Zn2Ti3O8 in C2/m, Cd substituting for Zn, 1 in 4 | vdW-DF3-opt2 | calculated widest gap near the Fermi level 2.563 eV | calculated gap between filled and empty levels 2.563 eV
La₂FePdO₆(112̄0) slab in R3̄, 8.5 Å slab | DFT-r2SCAN (remark: not the ground state) | largest spin moment on one atom 3.319 μB
Sc2HfGa in P4/mmm | DFT-r2SCAN (remark: doubtful) | mean Fermi velocity 3.027 10⁵ m/s
1T-SnSe2 in P-3m1, Be substituting for Sn, 1 in 9 | r2SCAN+D3(BJ) | lattice constant a 3.823 Å | lattice constant c 5.865 Å | mean distance from the doped site to its 6 nearest neighbours 2.543 Å | change in volume per atom -5.906 %
RbSnCl₃ in R3̄, neutral Rb vacancy, supercell size: 30 atoms | DFT-r2SCAN | mean outward shift of the defect site's first shell of neighbours 0.260 Å | largest shift of a host atom 2.404 Å
HfZr₃S₆Se₂ in P2/m | rVV10 | bulk modulus 38 GPa
Fe₂Pd₈Sb in C2/m | DFT-r2SCAN | shortest distance between two atoms 2.556 Å
YScO₃ in Pmn2₁ | LAK (remark: doubtful: it includes the strain energy of another functional's geometry) | energy of mixing from Sc2O3 and Y2O3 in the Pnma structure 34.76 meV/atom
Cs₄PtO₄ in I4/m | DFT-PBEsol | density of states within about 0.2 eV of the Fermi level 1.083 states/eV per atom | shear modulus (Hill average) 7.65 GPa | Young's modulus (Hill average) 20.68 GPa | elastic constant C11 38.95 GPa | elastic constant C12 13.29 GPa | elastic constant C13 15.61 GPa
fluorite-type PtSn2 in Fm-3m, Ta substituting for Sn, 1 in 16 | DFT-HSE06 | density of states within about 0.4 eV of the Fermi level 0.306 states/eV per atom
ThOPo in P4/nmm, Bi dopant on a Po site, 1/8 substitution | DFT-PBEsol | lattice constant a 4.126 Å | lattice constant c 7.849 Å | mean distance from the doped site to its 8 nearest neighbours 3.456 Å | change in volume per atom -6.784 %
PtNiZn₃(001) slab in C2/c, 8.6 Å slab | DFT-HSE06 | density of states within about 0.2 eV of the Fermi level 0.288 states/eV per atom